{"compound": "NaAgInGaTe4", "space_group": "I-4", "method": "PBEsol0", "remark": "doubtful: it includes the strain energy of another functional's geometry", "E_mix (ref. NaAgIn2Te4 and NaAgGa2Te4, both I-42m) [meV/atom]": -1.816}